Calculated properties

Mn4Co8Pb3Si [R-3m]
functional: r2SCAN meta-GGA
D_calc: 10.54 g/cm³
average nearest-neighbor distance ⟨d_NN⟩: 2.472 Å
lattice constant a: 4.192 Å
unit cell dimension c: 41.66 Å
mean bond length between the Pb site and its 8 nearest neighbours: 2.615 Å